GdPd₂Ga₃ [P6/mmm], constrained to the GdPd₂Al₃ lattice / DFT-r2SCAN / net magnetization: 1.2 μB/atom